Within r²SCAN+rVV10, the etch step (*O)SiF3 + HF(g) → *OH + SiF4(g) (HF breaking the last Si-O back bond; once the site has reacted with 2 HF) on amorphous SiO2 slab with an areal density of 4.1 OH per nm² (at a site where one Si atom starts bonded to F at 1.56, F at 1.57, F at 1.57, O at 1.60 Å, 1.45 nm² cell) (remark: one patch of a glass that a learned potential made; one site of one small amorphous model; the surface is metastable, as it has a lower form) is found to have a Bader charge of the reacting Si atom at the transition state of 3.39 e, a Bader charge of the reacting O atom at the transition state of -1.60 e, a Bader charge of the reacting F atom at the transition state of -0.79 e and a Bader charge of the reacting H atom at the transition state of 0.69 e.
Within r²SCAN+rVV10, the reaction Mo(CO)6 → MoC6O6(NH2)* (in which the surface's Si-N bond parts, with what it took from the surface in brackets) at a full inhibitor layer of trichloro(propyl)silane (bound by Si(nPr)Cl3 + H* → SiC3H7Cl2* + HCl; 2.6 per nm²) on amorphous Si3N4 with 4.3 NH2 and 4.3 NH per 100 Å² of surface (1.16 nm² cell) (remark: an unconfirmed saddle; one patch of a glass that a learned potential made; the slab has a lower form) is found to have a Bader charge of the reacting Si atom at the transition state of 3.13 e, a Bader charge of the reacting N atom at the transition state of -1.25 e, a Bader charge of the reacting C atom at the transition state of 0.91 e and a Bader charge of the reacting O atom at the transition state of -1.32 e.